DFT results

With PET-OMAD-S (machine-learned potential), we obtain for PtPdZrSiGe (C222) (1 + 1 superlattice) a shear modulus (Hill average) of 36.70 GPa, a Young's modulus (Hill average) of 102.6 GPa, a Poisson's ratio (Hill average) of 0.397, a longitudinal speed of sound in a polycrystal of 4.606 km/s, a transverse speed of sound in a polycrystal of 1.901 km/s and an elastic Debye temperature of 253.5 K.

With SCAN+rVV10, we obtain for ruthenia (P42/mnm) a computed band gap of 0.00 eV. When RuO2 (P42/mnm) is measured, the band gap is 0 eV (rutile, metallic, no gap).

With MACE-MPA-0 (machine-learned potential), we obtain for SrNiS3 (strontium nickel sulfide) (P63/mmc) (remark: doubtful: the cell is unstable against strain in DFT) an elastic constant C11 of 90.94 GPa, an elastic constant C12 of 65.15 GPa, an elastic constant C13 of 34.72 GPa, an elastic constant C33 of 82.62 GPa and an elastic constant C44 of -8.61 GPa.

With DFT (PBEsol), we obtain for intermetallic VZnCd2 (P4/mmm) a computed band gap of 0.00 eV.